According to r²SCAN, ordered Sn0.5Si0.5O2 [I-4, tetragonal] has a calculated band gap of 4.0 eV. According to HSE, ordered AgGaS0.5Se1.5 [C2, monoclinic] has a volume of 24 Å³/atom. At the GGA-PBEsol level, Pt6InAl [P4/mmm] shows a lowest optical phonon at the zone centre (negative if imaginary) of 73.52 cm⁻¹. At the MN12-SX level, Mg2Zn4S2TeSe3 [C2, monoclinic] shows a calculated band gap of 2.5 eV.